DFT results

rev-vdW-DF2 run on hydroxylated (-111)-oriented monoclinic HfO2 surface with 2.3 × 10¹⁴ terminal and 2.3 × 10¹⁴ bridging OH per cm², band of the antisymmetric stretch of H bonded to Hf and Si (mixed with the symmetric stretch of H bonded to Hf and Si; the higher in wavenumber of 2 such; one mode per cell) at the reacting site after the step O-H* + SiH3(NSi2H6) → O-SiH3* + disilazane, cell area 1.3 nm² (remark: such values missed their lab check in r2SCAN+rVV10; the product may have lower forms) finished: ω_harm = 1633 1/cm
r2SCAN + T-matrix and Boltzmann transport run on alpha-gallium(III) oxide [R-3c, rhombohedral], zinc-on-gallium substitution, RTA at 300 K, q = +1, S = 2/2, n_def = 1×10²⁰ cm⁻³, without phonon–carrier scattering (remark: this method missed its lab check on dopants that give free carriers; the defect's scattering is probably a little low; leaves out scattering by the defect's spin or reorientation; the change in the bonds probably reaches beyond the atoms calculated; sensitive to a small gap between the defect's levels) finished: cut-off frequency below which phonon modes account for 50% of the lattice heat conduction = 2.5 THz, phonon MFP Λ at κ_cum/κL = 50% = 66 nm
r2SCAN+rVV10//rev-vdW-DF2 run on the reaction SiHCH2CHCH2* → SiCH2CHCH2* + H* on Ni/Si-terminated NiSi(010) (axes b < a < c) (remark: the same calculation in rev-vdW-DF2 missed its lab check) finished: activation energy (Ea) relative to the adsorbed reactant state = 0.60 eV
dielectric-dependent range-separated hybrid r2SCAN run on F_ad on free-standing 1L 2H-MoS2 at ε_biax = −2% (remark: such values missed their lab check) finished: (+/0) charge transition level above the VBM = 0.98 eV, (+/0) charge transition level below the CBM = 2.03 eV, absolute (+1/0) transition level (vacuum level = 0) = -5.59 eV, (0/-) charge transition level above the VBM = 1.63 eV, (0/-) charge transition level below the CBM = 1.39 eV, absolute (0/-1) transition level (vacuum level = 0) = -4.95 eV
HSE06-D3(BJ) on r2SCAN+rVV10 geometries run on bilayer of HfSSe (S-Hf-Se from the bottom) in AbC CaB stacking, atomic planes listed from the bottom, A/B/C for anions and a/b/c for cations (remark: not checked against measurements) finished: out-of-plane potential difference (top minus bottom, in vacuum) = -85.5 mV
RPBE//rev-vdW-DF2 run on Al(CH3)2 on hfac-precovered (2.2 nm⁻²) Al-terminated θ-CuAl2(001), 1.83 nm² cell, hfac: hexafluoroacetylacetonate (remark: the same calculation in rev-vdW-DF2 missed its lab check on clean surfaces; the layer rearranges into a lower form than its reference; the layer has a lower arrangement that the search missed; the search may have missed a lower arrangement of the layer) finished: formation energy with Al(s), CH4(g) and H2(g) as reference states = 1.87 eV
DD-r2SCAN run on cubic indium(III) oxide, vacancy on the oxygen sublattice neighboring a hafnium-on-indium substitution, In site, CN = 6 (O), d_avg = 2.19 Å, M = 1 μB (q = +2), 0 μB (q = +1) (remark: the pair isn't bound at some charges; the host also self-traps holes; such values missed their lab check) finished: full width at half maximum of the emission band at 0 K for hole capture at charge +1 = 0.42 eV
PBEsol ΔSCF on r2SCAN+rVV10 geometries run on clean (111) surface of silver, surface Ag atom (bonded to H and 9 Ag; 0.1 Å above the adsorbate-free surface's top heavy atom; one of 2 alike) beside the adsorbed product of the step N2H4 → NHNH2* + H* (N2H4 dissociates at a bond to H), surface concentration Γ = 0.87 nm⁻² (remark: the product may have lower forms) finished: Ag 3d5/2 core-level binding energy (CLBE, Fermi-level reference, aligned to one measured peak) = 368.27 eV, XPS chemical shift of Ag 3d5/2 from the substrate component = -0.04 eV
PBEsol on r2SCAN geometries run on VN (vanadium nitride) [P-6m2, hexagonal], zirconium-on-vanadium substitution, chemical potentials bounded by the elemental phases or spontaneous vacancy formation, competing compounds not considered (remark: not checked against measurements) finished: solution energy of Zr under V-rich conditions, relative to bulk Zr = 1.38 eV, solution energy of Zr under N-rich conditions, relative to bulk Zr = -1.38 eV
detailed balance with unit sticking on optB88-vdW//rev-vdW-DF2 run on CH2CCH2/NiAl(100) (Al-terminated) (remark: the same calculation in rev-vdW-DF2 missed its lab check on binding energies) finished: log10 k_des(200 °C) in s⁻¹ = -12.1, log10 k_des(300 °C) in s⁻¹ = -6.9, log10 k_des(400 °C) in s⁻¹ = -3.3
rev-vdW-DF2 run on Si(111) with a full monolayer of OH groups in on-top sites, band of the Si-O stretch of OH bonded to Hf and Si (2 modes per cell) at the reacting site after the step O-H* + HfCl4 → O-HfCl3* + HCl, cell area 1.2 nm² (remark: an idealized termination; the product may have lower forms) finished: intensity-weighted band centre (harmonic) = 682 1/cm
PBEsol run on Co (cobalt) [P63/mmc, hexagonal], cleavage along the (01-12) plane (remark: this method missed its lab check; leaves out plastic flow and lattice trapping) finished: Griffith fracture toughness K_Ic (min. over crack front orientations) = 1.41 MPa m^0.5, maximum Griffith mode-I fracture toughness over crack-front directions = 1.48 MPa m^0.5
r2SCAN+rVV10 on r2SCAN geometries run on structurally rearranged amorphous Si3N4 surface bearing NH2 and NH groups, recoil ejection of N from the surface, 1.16 nm² slab at 0 K, N launched along the outward normal from 2.80 Å below the top atom, 3 bonds to substrate Si (remark: not checked against measurements; a learned potential made the glass) finished: energy required to fully detach neutral N without re-optimisation of any atomic positions = 9.83 eV
r2SCAN with HSE06 band edges run on rhombohedral BTO, cobalt interstitial, Δμi = 0 for all elements, relative to the elemental phases (remark: a lower state may be missing; not checked against measurements) finished: midgap formation energy = 2.00 eV, energetically most favorable charge state, Fermi level halfway between VBM and CBM = 2 e
HSE06 run on hafnon (hafnium silicate), titanium-on-hafnium substitution neighboring a nitrogen-on-oxygen substitution, charge 0, spin 1/2, about Cs symmetry, nucleus: O with 1 Si at 1.63 Å and 2 Hf at 2.11 to 2.28 Å, 2.86 Å from the atom with the most spin, mean of 2 alike finished: ¹⁷O isotropic hyperfine coupling constant = -6.22 MHz, ¹⁷O anisotropic hfi parameter (A∥ − a)/2 = -3.14 MHz, integrated spin magnetization in the atom's Voronoi volume = 0.018 electrons, s-projected spin magnetization within the atom's PAW sphere = 0.001 electrons, integrated p spin density inside the atomic PAW sphere = 0.014 electrons
r2SCAN run on zinc-blende indium phosphide, phosphorus antisite on the indium site neighboring a magnesium-on-indium substitution, charge +1, Cs symmetry, local vibrational mode: the 10th highest of 12 found about its light atoms, in a phonon gap (remark: its lab check passed, but had no case like this; further local modes may be missing) finished: ²⁴Mg → ²⁶Mg isotope shift of the harmonic frequency (defect Mg atom substituted) = -2.2 1/cm